As measured, bulk PbS (rocksalt, Fm-3m) has a smallest direct gap of 0.41 eV (300 K, direct). At the r²SCAN level, the (10-10) surface of PbS (P63mc) (7.1 Å film) shows a theoretical lowest direct bandgap of 1.222 eV.